formula	space group	case	method	remark	result	experiment
trigonal Bi2CaO6	P-31m, #162	-	r²SCAN	-	ρ_calc 6.894 g cm⁻³; average nearest-neighbor distance 2.150 Å; cell length a 5.549 Å; cell parameter along the c axis 5.004 Å; mean Ca-site bond distance (CN = 6) 2.414 Å	-
ZnTe	P63mc	-	HSE	-	calculated VBM–CBM gap 2.17 eV	ZnTe (zincblende, F-43m): band gap = 2.28 eV (300 K)
Nb3TiC4	Cmmm	-	HSE	-	D(E) averaged from about 0.2 eV below to about 0.2 eV above EF 0.293 states/eV per atom	-
Nb4Co3Ir	I4/mmm	-	r²SCAN	-	ρ_calc 10.64 g cm⁻³; average nearest-neighbor distance 2.707 Å; cell length a 5.587 Å; cell parameter along the c axis 7.406 Å; average distance d_avg from Ir to the 12 nearest atoms 2.736 Å; average distance d_avg from Co to the 12 nearest atoms 2.736 Å	-
orthorhombic CuGaZn2	Pmm2, #25	-	r²SCAN	-	E_f 0.01 eV/atom	-
Sr3BiO	Pm-3m	-	PET-OMAD-S (machine-learned potential)	without LO-TO splitting	highest Γ-point phonon frequency 243 cm-1	-
orthorhombic Ag2NbTa2W	Cmmm, #65	-	GGA-PBEsol	-	V/N 17.2 A^3/atom	-
rhombohedral BSe	R-3m, #166	(0001) biaxial strain, ε = -0.8%	evGW0@r2SCAN	doubtful: the cell may not be fully relaxed	calculated VBM–CBM gap 3.04 eV	-
tetragonal AuHg3Pt2	P4/mmm, #123	external pressure of 3 GPa	HSE	-	D(E) averaged from about 0.2 eV below to about 0.2 eV above EF 0.234 states/eV per atom	-
cubic MoNbTaW	F-43m, #216	-	AM05	-	E_f -0.11 eV/atom	-
monoclinic Ba2In3Mg	Cm, #8	(001) biaxial strain, ε = +1.5%	HSE	-	V/N 33.9 A^3/atom	-
monoclinic Al3As2GaSb2	Cm, #8	-	PBEsol+D3(BJ)	-	directionally averaged hole effective mass (harmonic mean) 0.169 mₑ	-
Sr6AsN	C2/m	-3% uniaxial strain along [100]	DFT-LDA	-	softest optical mode frequency at q = 0 (negative if unstable) 52.17 cm-1	-
tetragonal MgO2Zn	P-4m2, #115	-	GGA-PBEsol	-	V/N 11.8 A^3/atom	-
tetragonal AlIn2Zr	I-4m2, #119	-	GGA-PBEsol	-	V/N 20.3 A^3/atom	-
monoclinic LuN2O3Sc3	Cm, #8	-	r2SCAN+D3(BJ)-ATM	-	average high-frequency dielectric constant 5.393; polarization-averaged long-wavelength refractive index 2.322	-